Q: What does DFT-PBEsol give for InGaAs₂O₈ (No. 5)?
A: The static dielectric constant is 6.

Q: What does DFT-PBEsol give for Al₃SbAs₂ (No. 119) (remark: doubtful)?
A: The static dielectric constant is 13.

Q: What does DFT-PBEsol give for Cu₂GaAlO₄ (No. 187)?
A: The static dielectric constant is 10.

Task: estimate the DFT-PBEsol result for Ga₅C₃N (No. 186) (cell parameters taken from Al₅C₃N) (remark: doubtful).
Answer: static dielectric constant 21

Q: What does DFT-PBEsol give for Cs₂AgAuTiS₄ (No. 21) (at 0.5 GPa)?
A: The static dielectric constant is 10.

Task: estimate the DFT-PBEsol result for In₆WO₁₂ (No. 148) ((0001) biaxial strain, ε = +3%).
Answer: static dielectric constant 71

Q: What does r2SCAN+D4 give for Ca2CdO3 (P-3m1) (on the lattice of Ca2MgO3)?
A: The static dielectric constant is 11.

Q: What does DFT-r2SCAN give for KF₂ (No. 166)?
A: The static dielectric constant is 7.